Calculated properties

The (100) surface of Al5P2As3 (space group I-4m2) (5.9 Å film) was studied in PBEsol, where its computed direct band gap equals 0.475 eV.